First-principles data

Compound & System & Theory & Remark & Result \\
\hline
amorphous InGaZnO4 (cooled at 270 K/ps) & O atom (bonded to 1 In and 2 Ga; to 2 In and 2 Ga without the defect; 3.65 Å from the defect) at interstitial H (charge -1; as a hydroxyl; nearest metals Ga at 2.6 Å, Zn at 2.6 Å, Ga at 2.7 Å, Zn at 2.7 Å and In at 3.0 Å) & LAK on r²SCAN geometries & such values missed their lab check; a learned potential made the glass; it may ionize in a larger cell; metals trap two of the electrons, and in HSE06 such forms are almost never as stable as charge +1; includes a lasting rearrangement of the glass & nuclear quadrupole coupling constant C_Q of ¹⁷O 5.44 MHz \\
amorphous phase of In-Ga-Zn-O with 3:1:2 cation stoichiometry & O atom (bonded to 2 In and 1 Ga; 2.81 Å from the defect) at an O vacancy (charge +2; the missing O was bonded to 1 In, 1 Ga and 2 Zn; nearest metals Zn at 2.6 Å, Zn at 2.9 Å, Ga at 3.1 Å, In at 3.1 Å and In at 3.4 Å) & r2SCAN meta-GGA & such values missed their lab check; a learned potential made the glass; includes a lasting rearrangement of the glass & nuclear quadrupole coupling constant C_Q of ¹⁷O 4.15 MHz; electric field gradient asymmetry parameter 0.76 \\
amorphous phase of In-Ga-Zn-O with 4:2:3 cation stoichiometry & O atom (bonded to 2 In and 2 Zn at 1.92 to 2.27 Å), defect-free, melt-quenched sample 5 & LAK on r²SCAN geometries & such values missed their lab check; a learned potential made the glass & nuclear quadrupole coupling constant C_Q of ¹⁷O 3.43 MHz \\